Compound & Case & Method & Outward z-displacement of Mg at time 4.79 fs [Å] & Outward z-displacement of Mg at time 9.8 fs [Å] & Outward z-displacement of Mg at time 14.41 fs [Å] & Outward z-displacement of Mg at time 20.87 fs [Å] & Outward z-displacement of Mg at time 28.7 fs [Å] & Outward z-displacement of Mg at time 36.25 fs [Å] \\
\hline
clean MgO(100) after replacing O with 2 F at 2.8 nm⁻² & recoil ejection of Mg from the surface, one trajectory with 16.22 eV imparted along the outward normal to the topmost atom, Mg, held to the surface by 4 Mg-F bonds, 1.41 nm² surface cell at 0 K & r²SCAN molecular dynamics & 0.54 & 1.08 & 1.52 & 2.05 & 2.58 & 3.03 \\